Simulation summary

orthorhombic Ga₅Pd₄La₂ in Fmmm, no. 69
functional: r²SCAN
colour CIELAB (L*): 77
colour CIELAB (a*): 0.00
colour CIELAB (b*): 7
colour CIELAB (C*): 7